Computed values

TiSi2O6 [C2]; revPBE; calculated band gap: 4.32 eV
MnP-type ZrTe [Pnma], (100) surface, 3.7 Å film; optB88-vdW; work function: 4.38 eV
ordered MoSSe0.5Te0.5 [P3m1], Bi_Se center, substituted fraction x = 1/4; HSEsol (remark: doubtful); net spin moment of the cell: 0.000 μB; largest spin moment on one atom: 0.000 μB
D023 Al3Zr (100), 10.0 Å slab; DFT-PBEsol; surface energy: 1.86 J/m²